formula	space group	system	theory	remark	result	observed
rhombohedral Al4CoPt3	R3, rhombohedral	at a pressure of 4.5 GPa	EAM (force field)	-	lowest zone-centre optic mode frequency (negative when imaginary) 57.42 cm^-1	-
tetragonal GaTl2Zr	I4/mmm, tetragonal	-	optB88-vdW	-	volume per atom 22.9 Å3/atom	-
cubic S4SiZn2	Fd-3m, cubic	-	PET-OMat-S (machine-learned potential)	-	ΔEf -0.49 eV atom⁻¹	-
orthorhombic N4TaTi2Zr	Pmm2, orthorhombic	-	r²SCAN	-	resistivity ρ at 300 K 29.8 μΩ·cm	-
tetragonal AsIZn2	I-42d, tetragonal	-	GGA-PBEsol	-	electron band mass 0.10 m₀	-
tetragonal Cu2GeMgSe4	I-42m, tetragonal	-	evGW0@r²SCAN	-	calculated Eg 0.93 eV	-
trigonal Ga2GeSb2Te7	P-3m1, trigonal	at the lattice parameters of Sc2GeSb2Te7	r²SCAN+rVV10	-	average nearest-neighbor distance 2.911 Å; ⟨dNN⟩ (Ga site, 6-fold coordination) 2.931 Å	-
monoclinic CaSb2	P21/m, monoclinic	-	HSE	doubtful: this method may have relaxed the cell to another structure than the given one	volume per atom 29.2 Å3/atom	-
epsilon-Mn4N	-	-	HSE03	-	electronic DOS in a window of about ±0.2 eV centered on the Fermi energy 0.642 states/eV per atom; electron spin polarization in an energy window around EF -83.71 %; maximum local spin moment 4.189 Bohr magnetons	ordered moment 3.85 μB (ε, for Mn, 77 K, Mn I site, neutron diffraction)
tetragonal NaO2Tb	I41/amd, tetragonal	-1% isotropic strain within the (001) plane	r²SCAN	without LO-TO splitting	maximum zone-center phonon frequency (no LO-TO splitting) 406 cm^-1	-
orthorhombic Ag2BeBr2I2	Fmm2, orthorhombic	-	GGA-PBEsol	-	volume per atom 30.5 Å3/atom	-
fergusonite NbO4Y	-	-	SCAN+rVV10	-	ΔEf -3.60 eV atom⁻¹	-
rhombohedral AlAs3BiIn3	R3m, rhombohedral	-	PET-MAD-S 1.6 (machine-learned potential)	-	volume per atom 29.1 Å3/atom	-
Mg2AgGaS4	I-42m	-	HSE	-	ΔEf -1.09 eV atom⁻¹	-
tetragonal CdTe2Zn	P-4m2, tetragonal	superlattice with a 4 + 4 repeat	PET-OMat-S (machine-learned potential)	-	volume per atom 32.8 Å3/atom	-
monoclinic OTiZr2	C2/c, monoclinic	-	GGA-PBEsol	-	ΔEf -1.44 eV atom⁻¹	-